Simulation summary

At the r²SCAN+rVV10 level, the band of the Al-O stretch of OH bonded to Al and Hf (mixed with the Hf-O stretch of OH bonded to Al and Hf; Hf-O stretch of OH bonded to Hf and Si; one mode per cell) at the reacting site after the step Hf-O-H* + AlMe3 → Hf-O-AlMe2* + CH4 (earlier: HfCl4 binds at O-H and loses Cl as HCl, then H2O replaces the grafted group's Cl with OH, releasing HCl (three times)) on SiO2(101) (α-cristobalite, 4.9 single silanols/nm²) (1.6 nm² cell) (remark: not checked against measurements; the product may have lower forms; less sure, as it couples to atoms that were held) shows an out-of-plane IR intensity per cell of 7.6 km/mol.
According to DFT-PBEsol, the band of the bend of OH bonded to two Zn (mixed with the bend of OH bonded to Ga and In; the lower in wavenumber of 2 such; one mode per cell) at the reacting site after the step O-H* + AlMe3 → O-AlMe2* + CH4 on amorphous InGaZnO4 with 6.9 OH per nm² (1.2 nm² cell) (remark: not checked against measurements; one small patch, and a learned potential made the glass; the product may have lower forms; rough, from few k-points) has an integrated IR absorption intensity per cell, summed over both in-plane polarisations of 78 km/mol.